r2SCAN+rVV10 predicts that Cu5Sn2Te7 (C2) has a resistivity × MFP, worst axis of 53.9 ×10⁻¹⁶ Ω m². r²SCAN gives SrYAu2Ga2 (P-3m1) a resistivity × MFP, worst axis of 21.7 ×10⁻¹⁶ Ω m². r²SCAN predicts that Rh5 Ti4 Zn1 (P4/mmm, no. 123) has a resistivity × MFP, worst axis of 73.0 ×10⁻¹⁶ Ω m². r²SCAN gives Ag2 La2 Sc1 (P4/mbm, no. 127) a resistivity × MFP, worst axis of 26.3 ×10⁻¹⁶ Ω m². r²SCAN predicts that Co4 Si14 Yb5 (P21/c, no. 14) has a resistivity × MFP, worst axis of 231 ×10⁻¹⁶ Ω m² and a spin polarisation of the current of 13 %. r²SCAN gives La1 Ru1 Y3 (Cm, no. 8) a resistivity × MFP, worst axis of 49.3 ×10⁻¹⁶ Ω m² and a spin polarisation of the current of -8 %. r²SCAN gives Ba3YIr2O9 (P63/mmc) a resistivity × MFP, worst axis of 121 ×10⁻¹⁶ Ω m² and a spin polarisation of the current of -52 %. r²SCAN predicts that Ba1 Mg4 Sn2 (P42/mnm, no. 136) has a resistivity × MFP, worst axis of 31.4 ×10⁻¹⁶ Ω m². r²SCAN gives Ba3 In2 Rh1 (C2/c, no. 15) a resistivity × MFP, worst axis of 86.1 ×10⁻¹⁶ Ω m². r2SCAN+U predicts that Co1 Ga2 Ir1 O8 (Cmmm, no. 65) has a resistivity × MFP, worst axis of 85.3 ×10⁻¹⁶ Ω m². r2SCAN+rVV10 gives Nd1 Pd1 Sc1 Te3 (P21/m, no. 11) a resistivity × MFP, worst axis of 690 ×10⁻¹⁶ Ω m². r²SCAN predicts that Y4Zn5Ge6 (Cmc21) has a resistivity × MFP, worst axis of 217 ×10⁻¹⁶ Ω m². r2SCAN+rVV10 gives Ga1 I5 Y4 (C2/m, no. 12) a resistivity × MFP, worst axis of 143 ×10⁻¹⁶ Ω m². r²SCAN predicts that Zr6P2S (C2/m) has a resistivity × MFP, worst axis of 24.1 ×10⁻¹⁶ Ω m². r²SCAN gives Co1 Ir2 Te6 (C2/m, no. 12) a resistivity × MFP, worst axis of 97.4 ×10⁻¹⁶ Ω m² and a spin polarisation of the current of 60 %. r²SCAN gives Sc4CoRh3 (P4/mmm) a resistivity × MFP, worst axis of 24.2 ×10⁻¹⁶ Ω m² and a spin polarisation of the current of 22 %.